BaEuSiS4 (P21/m)
functional: r²SCAN+rVV10
electron density-of-states effective mass: 0.66 m0
conduction-band effective DOS at room temperature: 1.3e+19 cm⁻³
spacing of the two lowest conduction bands in the spin channel of the CBM: 0.72 eV
energy separation to the opposite-spin conduction band minimum: 0.22 eV
DOS effective mass m*$_{DOS}$ (holes): 16 m0
300 K effective density of valence-band states N$_{V}$: 1.6e+21 cm⁻³

C$_{9}$H$_{15}$ClN$_{2}$O$_{3}$ (P2$_{1}$)
functional: r²SCAN+rVV10
electron density-of-states effective mass: 4.1 m0
conduction-band effective DOS at room temperature: 2.1e+20 cm⁻³
energy separation to the next conduction band: 0.40 eV
hole effective mass m$_{p}$*: 4.8 m0
DOS effective mass m*$_{DOS}$ (holes): 4.4 m0
300 K effective density of valence-band states N$_{V}$: 2.3e+20 cm⁻³

NaSrI$_{2}$Br (P2$_{1}$/m)
functional: r²SCAN+rVV10
electron density-of-states effective mass: 0.90 m0
conduction-band effective DOS at room temperature: 2.1e+19 cm⁻³
energy separation to the next conduction band: 0.01 eV
hole effective mass m$_{p}$*: 2.7 m0
DOS effective mass m*$_{DOS}$ (holes): 4.1 m0
300 K effective density of valence-band states N$_{V}$: 2e+20 cm⁻³

Rb$_{2}$SmYSe$_{4}$ (P2/m)
functional: r²SCAN+rVV10
electron density-of-states effective mass: 1.3 m0
conduction-band effective DOS at room temperature: 3.5e+19 cm⁻³
energy separation to the next conduction band: 0.00 eV
hole effective mass m$_{p}$*: 0.73 m0
DOS effective mass m*$_{DOS}$ (holes): 1.4 m0
300 K effective density of valence-band states N$_{V}$: 4.4e+19 cm⁻³

BaZnP$_{2}$O$_{7}$ (P$\bar{1}$)
functional: DFT (r2SCAN)
electron density-of-states effective mass: 0.55 m0
conduction-band effective DOS at room temperature: 1e+19 cm⁻³
energy separation to the next conduction band: 1.41 eV
hole effective mass m$_{p}$*: 8.3 m0
DOS effective mass m*$_{DOS}$ (holes): 8.0 m0
300 K effective density of valence-band states N$_{V}$: 5.7e+20 cm⁻³

La$_{2}$CoGeO$_{6}$ (P2$_{1}$/c)
functional: r²SCAN+U
electron density-of-states effective mass: 27 m0
conduction-band effective DOS at room temperature: 3.5e+21 cm⁻³
spacing of the two lowest conduction bands in the spin channel of the CBM: 0.00 eV
hole effective mass m$_{p}$*: 3.5 m0
DOS effective mass m*$_{DOS}$ (holes): 3.5 m0
300 K effective density of valence-band states N$_{V}$: 1.6e+20 cm⁻³

Co$_{3}$(P$_{2}$O$_{7}$)$_{2}$ (P$\bar{1}$)
functional: r²SCAN+U
electron density-of-states effective mass: 18 m0
conduction-band effective DOS at room temperature: 1.8e+21 cm⁻³
spacing of the two lowest conduction bands in the spin channel of the CBM: 0.07 eV
DOS effective mass m*$_{DOS}$ (holes): 22 m0
300 K effective density of valence-band states N$_{V}$: 2.5e+21 cm⁻³
separation of the two highest valence bands in the VBM spin channel: 0.26 eV

C24H10Cr2F4O10P2 (P-1)
functional: r²SCAN+rVV10
electron density-of-states effective mass: 8.2 m0
conduction-band effective DOS at room temperature: 5.9e+20 cm⁻³
energy separation to the next conduction band: 0.20 eV
hole effective mass m$_{p}$*: 26 m0
DOS effective mass m*$_{DOS}$ (holes): 13 m0
300 K effective density of valence-band states N$_{V}$: 1.2e+21 cm⁻³

CsBiCuBr$_{6}$ (P1)
functional: r²SCAN+rVV10
electron density-of-states effective mass: 4.4 m0
conduction-band effective DOS at room temperature: 2.4e+20 cm⁻³
spacing of the two lowest conduction bands in the spin channel of the CBM: 2.62 eV
energy separation to the opposite-spin conduction band minimum: 2.60 eV
hole effective mass m$_{p}$*: 3.1 m0
DOS effective mass m*$_{DOS}$ (holes): 4.0 m0

C$_{6}$H$_{15}$BrN$_{3}$NaO$_{3}$ (P31c)
functional: r²SCAN+rVV10
electron density-of-states effective mass: 0.58 m0
conduction-band effective DOS at room temperature: 1.1e+19 cm⁻³
energy separation to the next conduction band: 1.08 eV
hole effective mass m$_{p}$*: 17 m0
DOS effective mass m*$_{DOS}$ (holes): 21 m0
300 K effective density of valence-band states N$_{V}$: 2.4e+21 cm⁻³

TbSb2O4Cl (P4/mmm)
functional: DFT (r2SCAN)
electron density-of-states effective mass: 0.29 m0
conduction-band effective DOS at room temperature: 4e+18 cm⁻³
energy separation to the next conduction band: 2.06 eV
hole effective mass m$_{p}$*: 0.85 m0
DOS effective mass m*$_{DOS}$ (holes): 1.5 m0
300 K effective density of valence-band states N$_{V}$: 4.7e+19 cm⁻³

MgCd4Se5 (I-4)
functional: r²SCAN+rVV10
electron density-of-states effective mass: 0.13 m0
conduction-band effective DOS at room temperature: 1.2e+18 cm⁻³
energy separation to the next conduction band: 3.41 eV
hole effective mass m$_{p}$*: 0.87 m0
DOS effective mass m*$_{DOS}$ (holes): 2.3 m0
300 K effective density of valence-band states N$_{V}$: 8.9e+19 cm⁻³

CaSnS3 (R-3)
functional: DFT (r2SCAN)
electron density-of-states effective mass: 1.6 m0
conduction-band effective DOS at room temperature: 5e+19 cm⁻³
energy separation to the next conduction band: 0.24 eV
hole effective mass m$_{p}$*: 1.5 m0
DOS effective mass m*$_{DOS}$ (holes): 6.6 m0
300 K effective density of valence-band states N$_{V}$: 4.3e+20 cm⁻³

Ca$_{2}$CoZrO$_{6}$ (P2$_{1}$/c)
functional: r²SCAN+U
electron density-of-states effective mass: 1.2 m0
conduction-band effective DOS at room temperature: 3.4e+19 cm⁻³
spacing of the two lowest conduction bands in the spin channel of the CBM: 0.03 eV
hole effective mass m$_{p}$*: 5.0 m0
DOS effective mass m*$_{DOS}$ (holes): 5.1 m0
300 K effective density of valence-band states N$_{V}$: 2.9e+20 cm⁻³

Cs$_{2}$CuVS$_{4}$ (Fddd)
functional: r²SCAN+rVV10
electron density-of-states effective mass: 3.4 m0
conduction-band effective DOS at room temperature: 1.5e+20 cm⁻³
energy separation to the next conduction band: 0.00 eV
hole effective mass m$_{p}$*: 2.3 m0
DOS effective mass m*$_{DOS}$ (holes): 6.4 m0
300 K effective density of valence-band states N$_{V}$: 4.1e+20 cm⁻³

Rb4SeS (P4/mmm)
functional: r²SCAN+rVV10
electron density-of-states effective mass: 0.34 m0
conduction-band effective DOS at room temperature: 5e+18 cm⁻³
energy separation to the next conduction band: 0.93 eV
hole effective mass m$_{p}$*: 5.1 m0
DOS effective mass m*$_{DOS}$ (holes): 13 m0
300 K effective density of valence-band states N$_{V}$: 1.1e+21 cm⁻³

Bi$_{4}$V$_{2}$O$_{11}$ (C2)
functional: DFT (r2SCAN)
electron density-of-states effective mass: 5.3 m0
conduction-band effective DOS at room temperature: 3.1e+20 cm⁻³
energy separation to the next conduction band: 0.51 eV
hole effective mass m$_{p}$*: 4.8 m0
DOS effective mass m*$_{DOS}$ (holes): 7.2 m0
300 K effective density of valence-band states N$_{V}$: 4.9e+20 cm⁻³

BaY$_{2}$PdO$_{5}$ (P4/mbm)
functional: DFT (r2SCAN)
electron density-of-states effective mass: 9.9 m0
conduction-band effective DOS at room temperature: 7.8e+20 cm⁻³
energy separation to the next conduction band: 0.00 eV
hole effective mass m$_{p}$*: 3.0 m0
DOS effective mass m*$_{DOS}$ (holes): 4.9 m0
300 K effective density of valence-band states N$_{V}$: 2.7e+20 cm⁻³

Sr2InGaTe5 (Cmc21)
functional: r²SCAN+rVV10
electron density-of-states effective mass: 0.49 m0
conduction-band effective DOS at room temperature: 8.6e+18 cm⁻³
energy separation to the next conduction band: 0.26 eV
hole effective mass m$_{p}$*: 0.91 m0
DOS effective mass m*$_{DOS}$ (holes): 1.2 m0
300 K effective density of valence-band states N$_{V}$: 3.3e+19 cm⁻³

LiVIrGa (F-43m)
functional: DFT (r2SCAN)
electron density-of-states effective mass: 1.3 m0
conduction-band effective DOS at room temperature: 3.8e+19 cm⁻³
energy separation to the next conduction band: 0.65 eV
hole effective mass m$_{p}$*: 0.33 m0
DOS effective mass m*$_{DOS}$ (holes): 1.0 m0
300 K effective density of valence-band states N$_{V}$: 2.7e+19 cm⁻³

ZnMnO$_{3}$ (C2/m)
functional: r²SCAN+U
electron density-of-states effective mass: 7.3 m0
conduction-band effective DOS at room temperature: 4.9e+20 cm⁻³
spacing of the two lowest conduction bands in the spin channel of the CBM: 0.00 eV
hole effective mass m$_{p}$*: 2.2 m0
DOS effective mass m*$_{DOS}$ (holes): 2.3 m0
300 K effective density of valence-band states N$_{V}$: 8.9e+19 cm⁻³

Er2Au5F21 (P-1)
functional: DFT (r2SCAN)
electron density-of-states effective mass: 13 m0
conduction-band effective DOS at room temperature: 1.2e+21 cm⁻³
energy separation to the next conduction band: 0.12 eV
hole effective mass m$_{p}$*: 31 m0
DOS effective mass m*$_{DOS}$ (holes): 17 m0
300 K effective density of valence-band states N$_{V}$: 1.7e+21 cm⁻³

C$_{4}$H$_{4}$O$_{4}$ (Pc)
functional: r²SCAN+rVV10
electron density-of-states effective mass: 3.6 m0
conduction-band effective DOS at room temperature: 1.7e+20 cm⁻³
energy separation to the next conduction band: 0.08 eV
hole effective mass m$_{p}$*: 2.2 m0
DOS effective mass m*$_{DOS}$ (holes): 4.9 m0
300 K effective density of valence-band states N$_{V}$: 2.7e+20 cm⁻³

Na3Co2MnO6 (C2/m)
functional: r²SCAN+U
electron density-of-states effective mass: 6.1 m0
conduction-band effective DOS at room temperature: 3.8e+20 cm⁻³
spacing of the two lowest conduction bands in the spin channel of the CBM: 0.29 eV
hole effective mass m$_{p}$*: 16 m0
DOS effective mass m*$_{DOS}$ (holes): 16 m0
300 K effective density of valence-band states N$_{V}$: 1.6e+21 cm⁻³